Task: estimate the MS2 result for α-WB (I41/amd).
Answer: elastic constant C33 623 GPa, elastic constant C44 232 GPa and elastic constant C66 270 GPa

Q: What does DFT (r2SCAN) give for hcp Mg (P63/mmc)?
A: The elastic constant C33 is 73.8 GPa, the elastic constant C44 is 22.3 GPa and the elastic constant C66 is 20.7 GPa.
Measurements on it find a C33 of 62 GPa (hcp, 298 K), a C44 of 16.39 GPa (hcp, single crystal, 298 K) and a C66 of 17.38 GPa (hcp, 240 K).